First-principles data

r²SCAN with HSE06 band edges run on Er/GaP (110) Schottky junction (remark: this method failed a lab check: a barrier's change between two contacts on one III–V crystal; this method failed a lab check: a barrier's change between two nitrides or other such compounds on Si or Ge; 4f levels left out) finished: electron barrier = 1.00 eV, hole barrier = 1.23 eV
r²SCAN+rVV10 with HSE06 band edges run on Nb(110) on Al2O3(01−12) (corundum structure) finished: electron barrier = 3.57 eV
r²SCAN with HSE06 band edges run on NiSi2/SiGe (110) Schottky junction finished: electron barrier = 0.629 eV, hole barrier = 0.406 eV
r²SCAN with HSE06 band edges run on Lu/GaP (100) Schottky junction (remark: this method failed a lab check: a barrier's change between two contacts on one III–V crystal; this method failed a lab check: a barrier's change between two nitrides or other such compounds on Si or Ge) finished: electron barrier = 0.783 eV, hole barrier = 1.45 eV
r²SCAN+rVV10 with HSE06 band edges run on hexagonal WC (10-10)/cubic Ge (100) Schottky contact (remark: this method failed a lab check: a barrier's change between two metals on one substrate) finished: electron barrier = 0.589 eV, hole barrier = 0.0820 eV
r²SCAN+rVV10 with HSE06 band edges run on tetragonal Mo2B (001)/tetragonal ZnGeAs2 (100) Schottky contact (remark: this method failed a lab check: a barrier's change between two metals on one substrate) finished: electron barrier = 0.449 eV, hole barrier = 0.572 eV
r²SCAN+rVV10 with HSE06 band edges run on monolayer α-In2Se3 (octahedral In down) on Nb2CS2 (remark: this method failed a lab check: a barrier's change between two contacts, against spectra) finished: electron barrier = 0.400 eV, hole barrier = 1.14 eV
r²SCAN+rVV10 with HSE06 band edges run on Fm-3m Ag(111) on R-3m B6P(0001) (remark: this method failed a lab check: a barrier's change between two metals on one substrate) finished: electron barrier = 1.44 eV, hole barrier = 1.76 eV